## amorphous SiO₂ with a surface OH density of 4.1 nm⁻², C atom (in C3H6O; bonded to O and 2 C, and to O of the surface) of reacted acetone (inserted into a surface Si-O bond), surface coverage 0.69 nm⁻²
PBEsol ΔSCF on r2SCAN+rVV10 geometries results
remark: its lab check passed, but had no case like this; one small patch, and a learned potential made the glass; the surface is metastable, as it has a lower form; other products may be lower
C 1s BE (vs. E_vac of the adsorbate-free surface, one-point calibration to experiment): 294.31 eV